Simulation summary

| Crystal | Symmetry | Functional | Bulk modulus B0 [GPa] |
|---|---|---|---|
| TiNb2MoN4 | Pmm2 | PET-OMAD-S (machine-learned potential) | 298 |
| Al3PdSr3Ge2 | P-62m | PBEsol | 60 |